First-principles data

At the r2SCAN+rVV10 level, Sc3Te3Se (space group I4_132) shows a density of 5.38 g/cm^3, an energy above the convex hull of competing phases of 37 meV per atom, a cohesive energy of 4.81 eV/atom and a DOS at EF of 0.47 per eV per atom.
At the DFT-r2SCAN level, LiAu3Ti2O6 (space group C2/m) shows a density of 8.96 g/cm^3 and a cohesive energy of 5.17 eV/atom.
According to DFT-HSE06, La24V7BO48 (space group Pm) has a density of 5.88 g/cm^3 and an energy above the convex hull of competing phases of 67 meV per atom.
According to DFT-r2SCAN, RbBaVSe4 (space group Pnma) has a density of 4.47 g/cm^3, an energy above the convex hull of competing phases of -52 meV per atom and a cohesive energy of 3.99 eV/atom.
According to DFT-r2SCAN, Ti2MoB4C (space group P-6m2) has a density of 5.74 g/cm^3, an energy above the convex hull of competing phases of 46 meV per atom, a cohesive energy of 6.75 eV/atom and a DOS at EF of 0.21 per eV per atom.
At the DFT-r2SCAN level, Sr2Ca6Y4Hf17Al5Te12 (space group I4/mmm) shows a density of 7.62 g/cm^3, an energy above the convex hull of competing phases of 57 meV per atom, a cohesive energy of 5.05 eV/atom and a DOS at EF of 0.51 per eV per atom.
According to DFT-r2SCAN, α-hafnium molybdate has a density of 4.68 g/cm^3, an energy above the convex hull of competing phases of -10 meV per atom and a cohesive energy of 6.22 eV/atom.
According to DFT-r2SCAN, YB2C (space group Pbam) has a density of 4.73 g/cm^3, an energy above the convex hull of competing phases of -8 meV per atom, a cohesive energy of 6.64 eV/atom and a DOS at EF of 0.20 per eV per atom.
According to r2SCAN+U, Rb2Ra2Mn3TeO12 (space group P-3m1) has a density of 6.00 g/cm^3 and an energy above the convex hull of competing phases of 25 meV per atom.
According to DFT-r2SCAN, SrCa3CdO5 (space group Immm) has a density of 4.43 g/cm^3 and a cohesive energy of 5.03 eV/atom.
According to DFT-r2SCAN, BaZnGe (space group P63/mmc) has a density of 5.52 g/cm^3, an energy above the convex hull of competing phases of -52 meV per atom, a cohesive energy of 3.06 eV/atom and a DOS at EF of 0.17 per eV per atom.
According to r2SCANh, Mg15BeSnSi15As32 (space group P1) has a density of 3.70 g/cm^3 and an energy above the convex hull of competing phases of 12 meV per atom.
At the DFT-r2SCAN level, Ta24Os5Ir3 (space group Im-3) shows a density of 18.00 g/cm^3, a cohesive energy of 8.29 eV/atom and a DOS at EF of 0.538 per eV per atom.
At the r2SCAN+U level, Ba2GaV2O9 (space group P2_1/m) shows a density of 4.75 g/cm^3 and an energy above the convex hull of competing phases of 79 meV per atom.
According to DFT (LDA), Au5Bi2Sb4 (space group P-3m1) has a density of 12.02 g/cm^3, an energy above the convex hull of competing phases of 33 meV per atom and a DOS at EF of 0.42 per eV per atom.
At the DFT-r2SCAN level, Er2OsPt (space group Fm-3m) shows a density of 15.35 g/cm^3, an energy above the convex hull of competing phases of 108 meV per atom and a DOS at EF of 0.28 per eV per atom.
At the DFT-r2SCAN level, Mo2GaSi3 (space group P4mm) shows a density of 6.92 g/cm^3, an energy above the convex hull of competing phases of 69 meV per atom, a cohesive energy of 5.01 eV/atom and a DOS at EF of 0.39 per eV per atom.
At the DFT-r2SCAN level, Pd7Al13 (space group Pm) shows a density of 5.65 g/cm^3, an energy above the convex hull of competing phases of 13 meV per atom, a cohesive energy of 4.47 eV/atom and a DOS at EF of 0.19 per eV per atom.
At the DFT-r2SCAN level, Sr5Si3F (space group I4/mcm) shows a density of 3.51 g/cm^3, an energy above the convex hull of competing phases of 7 meV per atom, a cohesive energy of 3.76 eV/atom and a DOS at EF of 0.43 per eV per atom.
According to DFT-r2SCAN, Ra2GeO4 (space group Pnma) has a density of 7.70 g/cm^3, an energy above the convex hull of competing phases of -74 meV per atom and a cohesive energy of 5.22 eV/atom.
According to DFT-r2SCAN, SmScAl (space group I4/mmm) has a density of 4.66 g/cm^3, an energy above the convex hull of competing phases of 51 meV per atom and a DOS at EF of 0.93 per eV per atom.
According to DFT-r2SCAN, Sc3InO6 (space group Ia-3) has a density of 4.70 g/cm^3, an energy above the convex hull of competing phases of 21 meV per atom and a cohesive energy of 6.49 eV/atom.
At the r2SCAN+rVV10 level, CsSeS (space group C2/c) shows a density of 3.71 g/cm^3, an energy above the convex hull of competing phases of 62 meV per atom and a cohesive energy of 3.00 eV/atom.
According to DFT-r2SCAN, Nb2MnFeRuSi (space group P2_1/m) has a density of 8.33 g/cm^3, an energy above the convex hull of competing phases of 35 meV per atom, a cohesive energy of 5.69 eV/atom and a DOS at EF of 0.63 per eV per atom.